HSE06-D3(BJ)//r2SCAN+rVV10 with a ωB97M-V cluster correction run on Ge(111) surface with each topmost Ge atom bonded to one H atom, etch step (*Ge)GeF3 + HF(g) + NH3(g) → *GeH + GeF4(g) + NH3(g) (HF breaking the last Ge-Ge back bond, with NH3 as the proton's relay; once the site has reacted with 2 HF), in-plane cell area of 1.25 nm² (remark: not checked against measurements) finished: co-adsorption energy of the two reactant molecules (negative if bound) = -1.01 eV
optB88-vdW on rev-vdW-DF2 geometries run on uncoated GaN(10-10) substrate, ordered monolayer of the thiol C2H6S (R-SH → RS* + H*, R = ethyl, H* on a surface anion), packing density 3.04 molecules/nm², 1 per supercell (remark: not checked against measurements) finished: grafting energy per molecule from the vapour onto the ungrafted surface (favourable when negative) = -2.96 eV
harmonic transition-state theory on RPBE//rev-vdW-DF2 run on the reaction RhCl(PF3)2* → Rh(PF3)2* + Cl* on Rh(211) precovered with 11.2 B per nm², 1.78 nm² cell (remark: the surface itself rearranges; only an estimate, as no saddle converged; may be too fast, as any rise to the separated fragments isn't counted) finished: log10 γ at 300 °C, γ = reaction probability per gas-surface collision = 0.0
ωB97X-D3(BJ) run on reactant complex of the gas-phase abstraction Al(CH3CH(CH3)O)(CH3)2 + CF3 → Al(CH3C(CH3)O)(CH3)2 + CHF3, total electron spin 1/2 finished: ΔS(298 K, 1 bar) relative to separated reactants = -165.7 J/(mol K), bond length d_Al–C of the additional bond between the two reacting species = 2.63 angstrom, Mayer bond order of the extra aluminum–carbon bond connecting the two reactant fragments = 0.17, Hirshfeld group charge Q of the atoms originating from the first reactant = -0.15 e, α minus β electron population on the first reactant's atoms = 0.15
LAK on r2SCAN geometries run on heavily Sn-doped Si₃Ge (P-4m2) with 1.04% substitution on the Si sublattice (3.8×10²⁰ cm⁻³), ordered alloy, periodic neutral dopants, site beside 2 Si and 2 Ge, undoped r2SCAN lattice, site symmetry mm2, no SOC (remark: not checked against measurements; another form is close in energy, and other methods may prefer it) finished: Γ→Z conduction valley energy at fraction 0.33 relative to the conduction band edge (undoped host) = 0.156 eV, variation with doping of E_c − E_CBM for the valley at 0.33 of the way from Γ to Z = 0.002 eV
r2SCAN+rVV10//rev-vdW-DF2 run on CH₃OH* → CH₃* + OH* on CO/Ir(111) (CO precoverage = 7.8 nm⁻²), A = 1.03 nm² (remark: not checked against measurements; the layer rearranges into a higher form than its reference, and a lower one may exist) finished: ΔE_rxn (species adsorbed separately) = 0.30 eV
r2SCAN run on monoclinic HfO2 [P21/c], N on O's site next to Sn on Hf's site, in its lowest form at each charge (remark: not checked against measurements) finished: P_min (q = +1, E_F at VBM), lowest principal value of the elastic dipole tensor P_ij (P > 0 for expansion) = -1.7 eV, P_2 (principal elastic dipole components ordered P_1 ≤ P_2 ≤ P_3, positive = expansive), q = +1, E_F = E_VBM = 1.3 eV, highest principal component of the elastic dipole tensor, P_max (charge state +1, Fermi level at the valence band maximum, positive for expansion of the host) = 13.6 eV
DD-r2SCAN run on monoclinic ZrO₂ [P2₁/c], iridium substitutional on zirconium, overall spin moment 3 μB when the defect charge is +2, 2 μB when it is +1 (remark: the spin is unsure; the carrier changes its orbital on the way; the host also self-traps holes; such barriers missed their lab check, and real ones can be far lower) finished: classical hole capture barrier at charge +1 from the configuration coordinate diagram = 0.12 eV, E_b (Marcus), hole capture, q = +1 = 0.09 eV
G0W0@ωB97X-D3(BJ)//ωB97X-D3(BJ) run on gaseous Zn(EtCp)2, name: bis(ethylcyclopentadienyl)zinc (remark: not checked against measurements) finished: binding energy of occupied level 14, counted from the highest, with levels of like energy grouped = 15.2 eV, binding energy of occupied level 15, counted from the highest, with levels of like energy grouped = 15.3 eV, binding energy of occupied level 16, counted from the highest, with levels of like energy grouped = 16.0 eV, binding energy of occupied level 17, counted from the highest, with levels of like energy grouped = 16.1 eV, binding energy of occupied level 18, counted from the highest, with levels of like energy grouped = 16.3 eV, binding energy of occupied level 19, counted from the highest, with levels of like energy grouped = 16.4 eV
HSE06 run on InAl7N8 [Cm], Pd on Al's site, an ordered alloy, on the 2a site with 4 N neighbours at a mean 1.91 Å finished: PL band width W(300 K) for electron capture by the 0 state = 0.51 eV
transition-state theory on r2SCAN+rVV10 run on As₂Se₃ glass, reaction As-Se + HF → As-F + H-Se of one molecule with one As-Se bond, for one 2.43 Å As–Se bond selected for low product energy, attacked As coordinated by 3 Se, leaving Se by 2 As, As–Se–As angle 88° (remark: not checked against measurements; a learned potential made the glass; other bonds change too; may be several orders of magnitude too high; the highest of 3 saddles; no tunnelling or back reaction) finished: common logarithm of the rate constant in s⁻¹ at T = 25 °C, given a molecule neighboring the bond = -10.9, log₁₀ of the pseudo-first-order rate constant per bond in s⁻¹, in equilibrium with gas at 1 bar and 25 °C = -11.0
ωB97X-D3(BJ) run on the product complex of the gas-phase protolysis Hf(N(CH3)2)3Cp + HCOOH → Hf(N(CH3)2)3(HCOO) + CpH, singlet finished: ΔS(298 K, 1 bar) relative to separated reactants = -156.6 J/(mol K), Hirshfeld group charge Q of the atoms originating from the first reactant = 0.19 e